The Zr vacancy at the cation-centered (111) coherent twin boundary in cubic NZr (space group Fm$\bar{3}$m, cubic) was studied in r2SCAN meta-GGA (remark: not checked against measurements; the reference site may not be converged), where its segregation energy (on the site nearest the fault plane, negative if bound) equals 1.006 eV and its segregation energy (on the lowest site near the fault, negative if bound) equals 0.249 eV. La_Ag at the (111) CTB in cubic Ag (space group Fm$\bar{3}$m, cubic) was studied in RPBE on rescaled r²SCAN geometries (VASP) (remark: not checked against measurements), where its segregation energy (on the site nearest the fault plane, negative if bound) equals -0.023 eV and its segregation energy (on the site near the fault that is lowest in r2SCAN, but not in this method, negative if bound) equals -0.015 eV. Within RPBE on r²SCAN geometries, La on Ta's site at the coherent twin boundary on (112) in Ta (space group Im-3m) (after sliding sideways from the ideal structure) (remark: not checked against measurements) is found to have a segregation energy (on the site near the fault that is lowest in r2SCAN, but not in this method, negative if bound) of -0.111 eV. Ga substituting for C at an intrinsic stacking fault (ISF) on (111) in cubic C (space group Fd$\bar{3}$m, cubic) (charge 0, with its carrier, as in a heavily doped crystal) was studied in HSE06 on r²SCAN geometries (VASP) (remark: not checked against measurements; the cell has little or no gap), where its segregation energy (on the site nearest the fault plane, negative if bound) equals -0.664 eV. Within r²SCAN+rVV10 on rescaled rev-vdW-DF2 geometries, the δ-Ni$_{2}$Si(100) slab in which one Si atom 3.1 Å below the Ni-terminated surface is replaced by Pd (axes b < a < c) (remark: the same calculation in rev-vdW-DF2 missed its lab check on pure metals; a whole plane shifted sideways, so it may depend on the slab's size) is found to have a segregation energy (from the like site 3.5 Å deep, negative if this site is favored) of 0.04 eV. Within RPBE on rescaled rev-vdW-DF2 geometries, Br_Al in NiAl(100) (Al termination, depth 2.9 Å) (remark: the same calculation in rev-vdW-DF2 missed its lab check on pure metals; run without spin, though it may be magnetic) is found to have a segregation energy (from the like site 5.7 Å deep, negative if this site is favored) of -0.37 eV. a single Rh-for-Ta substitution 0.6 Å deep in the N-terminated ε-TaN(10$\bar{1}$1) slab was studied in RPBE on rescaled rev-vdW-DF2 geometries (remark: the same calculation in rev-vdW-DF2 missed its lab check on pure metals; reference state: metastable, as a structure with a displaced host atom lies lower), where its segregation energy (from the like site 3.7 Å deep, negative if this site is favored) equals -2.74 eV. Within RPBE on r²SCAN geometries, substitutional Se on the Pt site at the maximum of the generalized stacking fault energy (GSFE) curve for 1/6[11$\bar{2}$] slip on the (111) plane in cubic Pt (space group Fm$\bar{3}$m, cubic) (remark: not checked against measurements; a lower structure may be missing) is found to have a segregation energy (on the site nearest the fault plane, negative if bound) of -0.229 eV.